Crystal & Case & Theory & Remark & E/atom above the bulk metal [eV] & E_bind per atom, free-atom reference (positive = stable) [eV] \\
\hline
a 2-atom Re cluster on α-cristobalite SiO2(101) with 2.4 OSiMe3 and 2.4 OH per nm² & lowest form found, unreacted with the surface & r2SCAN+rVV10 & this method missed its lab check; may include a change of the surface itself; an atom lies within the surface; rests on an intact structure that is metastable against reacting with the surface & 5.70 & 2.26 \\